Simulation summary

* Ca3FeN3 (Cmcm), (001) surface, 12.4 Å film: HSE max. atomic spin moment m_s 2.421 Bohr magnetons
* TiRbSe2, film with its surfaces parallel to the (001) planes, ca. 8 Å thick, in the ordered crystal's own setting, outermost Se sites occupied by Te: HISS max. atomic spin moment m_s 0.932 Bohr magnetons